PET-OMat-S (machine-learned potential) run on Rh4Ni (Immm) finished: B0 = 235 GPa
r2SCAN+D4 run on Sr₂CaO₃ (P-3m1), (10-10)-oriented surface, 6.1 Å thick finished: valence band maximum below the vacuum level = 3.39 eV
r2SCAN+D3(BJ) run on Sr₃Bi₂Se₆ (R-3m), neutral Se vacancy defect (next to 3 Bi and 3 Sr), 33 atoms/cell finished: average nearest-neighbor outward relaxation at the defect site = -0.111 Å, largest displacement magnitude among host-lattice atoms = 0.279 Å
DFT-LDA run on IrAl6Si2 (P-62m), (10-10) surface, 5.8 Å film finished: work function Φ = 4.30 eV
HSE run on Sc₈GaB₁₈ (R-3m), far configuration finished: density of states N(E) averaged over approximately EF ± 0.4 eV = 0.206 states/eV per atom
DFT-LDA run on L12 TaCo₃, substitutional Pb impurity at the Ta site, sublattice concentration 1/8 (remark: doubtful: it includes the strain energy of another functional's geometry) finished: substitutional energy = 3.15 eV
r²SCAN run on BaSrMg₅Ag₅ (Pmmm) finished: atomic volume = 24.0 A^3/atom
GGA-PBEsol run on rutile-type RuO₂, (100)-oriented surface, 4.5 Å thick finished: surface formation energy = 1.71 J m⁻²
PET-OMat-S (machine-learned potential) run on InSbO₃, substitutional Ge impurity at the In site in a sheet, sublattice concentration 1/6 finished: substitutional energy = 0.93 eV
GGA-PBEsol run on chalcopyrite CdSnSb₂ finished: atomic volume = 34.3 A^3/atom
GGA-PBEsol run on RuCo₅Al₆ (Cmmm) finished: atomic volume = 11.6 A^3/atom
GGA-PBEsol run on Ba₂Sc₂Cu₂TeSe₅ (Amm2) finished: atomic volume = 24.3 A^3/atom
r2SCAN-L run on Ag2GaAl6 (C2/m), (100) surface, 16.9 Å film finished: density of states N(E) averaged over approximately EF ± 0.2 eV = 0.444 states/eV per atom
TM run on InAlSe₂ (P-1), (010)-oriented surface, 15.1 Å thick finished: theoretical band gap Eg = 0.99 eV
HSE run on MgRh₄Zn₃ (R-3m), (11-20)-oriented surface, 10.6 Å thick finished: density of states N(E) averaged over approximately EF ± 0.2 eV = 0.406 states/eV per atom
r2SCAN+rVV10 run on Ba2V3O9 (P21), Hf substituting for V (site 3 of 3), 1 in 6 finished: total spin magnetic moment of the cell = 1 μ_B